DFT results

amorphous InGaZnO4, O vacancy (charge +1; the missing O was bonded to 1 Ga and 2 Zn; nearest metals Zn at 1.8 Å, Zn at 2.6 Å, Ga at 3.5 Å, Zn at 3.6 Å and Zn at 3.6 Å) by HSE06 on r²SCAN geometries (remark: not checked against measurements; a learned potential made the glass; it may ionize in a larger cell; this form is never the stable one in HSE06) → standard deviation of the full EPR spectrum due to In, Ga and H hyperfine splittings 7.0 mT, standard deviation σ of the entire In, Ga and H hyperfine pattern in ESR after removing the nucleus with the largest contribution 5.8 mT, participation ratio P of the spin distribution (~170-atom cell, whole cell = 1) 0.027